* WRu2Ir (Ama2, orthorhombic), (100) face: r2SCAN surface energy 2.9 J/m²
* Na13Ta3W2Se20 (Cc, monoclinic), (11-4) face: r2SCAN+rVV10 surface energy 0.3 J/m²
* Ni(NO3)2 (nickel dinitrate) (C2/c, monoclinic), (211) face: r2SCAN+U+rVV10 (remark: perhaps lowered by a distortion) surface energy 0.3 J/m²
* Ti10Si3B17 (P-3m1, trigonal): r2SCAN magnetic moment 0.0 μB per atom
* Mg3Ni2Ge (Fd-3m, cubic): r2SCAN formation energy -0.3 eV per atom
* Pt2ZnAl (P4/mmm, tetragonal), (112) face: r2SCAN+rVV10 work function 4.5 eV
* Gd2IrTe (P21/m), (001) surface: r2SCAN+rVV10 surface energy 0.7 J/m²
* Sr2BiGaS5 (Pnma), (100) surface: r2SCAN+rVV10 surface energy 0.5 J/m²